rev-vdW-DF2 run on Ge2O3 [R-3, #148] finished: formation enthalpy = -1.55 eV per atom
r²SCAN run on Ni2H [Pn-3m, #224] finished: mean atomic volume = 8.2 Å³ per atom
PBE run on CaPt3Si2 [P6/mmm, #191] finished: formation enthalpy = -0.84 eV per atom
r²SCAN run on PdSc2RuTe2 [P-4m2, #115] finished: largest principal effective mass of holes = 0.36 m₀, splitting between the top two valence bands at the VBM = 0.00 eV, smallest splitting between the lowest and next conduction bands near the conduction band minimum = 0.21 eV, minimum energy spacing between the highest and second-highest valence bands near the band edge = 0.00 eV, mean m* of the heavier charge carrier (r²SCAN) = 0.61 m₀, contrast in directionality between electrons and holes from r²SCAN = 4.9
PBEsol run on LiCaAl [Pnma, #62] finished: magnetic moment per atom = 0.00 Bohr magnetons per atom
spin-polarised G0W0 from HSE06 run on CaNiO2 [Fd-3m], start: HSE06 finished: separation between the conduction band edge and the lowest unoccupied d level in G₀W₀ starting from HSE06 = 0.21 eV
PBE, for the best-conducting or the mean polarisation run on MgGaAl [Pnma, #62], wavelength: 633, thickness: 10 finished: lowest plasmon energy (best-conducting or mean polarization) = 13.37 eV
r2SCAN+D4 run on RhTe6Br3 [R-3c] finished: DOS effective mass of electrons mde = 1.27 m₀, smallest splitting between the lowest and next conduction bands near the conduction band minimum = 0.00 eV, lightest principal electron mass = 0.33 m₀, m*e along the heaviest axis = 0.89 m₀, energy of the next band above the CBM at the same k-point, relative to the CBM = 0.29 eV, hole density-of-states effective mass = 1.51 m₀
r²SCAN run on ZrSnO4 [Pca21, #29] finished: mean atomic volume = 12.2 Å³ per atom
PBEsol run on PtTl [P63/mmc, #194] finished: intrinsic (phonon-limited) resistivity along the easy transport direction at 300 K = 5.54 micro-ohm cm, ρ_max/ρ_min over crystal directions = 1.94, phonon contribution to the electrical resistivity at 77 K (Ziman formula) = 1.41 micro-ohm cm, phonon-limited TCR at 300 K = 0.343 % per K, Drude relaxation time at 300 K = 19.7 fs, plasma frequency (PBEsol) = 6.13 eV
r²SCAN run on Na2B2O3(OH)2 [C2] finished: calculated band gap Eg = 5.21 eV
r²SCAN run on MoTc2B4C [P3m1, #156] finished: mean atomic volume = 9.3 Å³ per atom